Compound, System, Functional, Remark, Fractional change in the c lattice constant if the supercell were relaxed [%], Lattice strain perpendicular to the c axis upon cell relaxation [%], Dopant lattice expansion coefficient β = (Δa/a)/N [Å^3], Theoretical change in Eg due only to the lattice strain from the dopants [eV]
ZnO (space group P6_3mc) doped with 8.8×10²⁰ cm⁻³ of Ge replacing 2.08% of the Zn atoms, "periodic array of neutral dopants, at the undoped r2SCAN lattice, site symmetry 3m", DFT-r2SCAN, not checked against measurements, 0.377, 0.124, 2.36, -0.012